Computed values

* Aurivillius-phase SrBi$_{2}$Ta$_{2}$O$_{9}$ (Cmc2$_{1}$), Ir on the Ta site: HSE06 hybrid DFT (remark: a further charge may be stable) lowest stable defect charge state -2 e